Calculated properties

Calculations on diffusion of Al atoms along a Σ9 (221)/[1-10] symmetric tilt grain boundary in FCC Al with RPBE (remark: the same calculation in r2SCAN missed its lab check) yield an aluminum vacancy formation energy of 0.45 eV and an Al self-interstitial formation energy of 0.63 eV.
Calculations on Al self-diffusion along the coincidence interface of Al(111) with Ti-terminated TiN(111) (matched at 13:12 surface cells, rotated by 16.1°, TiN strained by -1.7% and -1.7%) with RPBE (remark: the same calculation in r2SCAN missed its lab check; an idealized interface) yield an aluminum vacancy formation energy of 0.52 eV and an Al self-interstitial formation energy of 1.58 eV.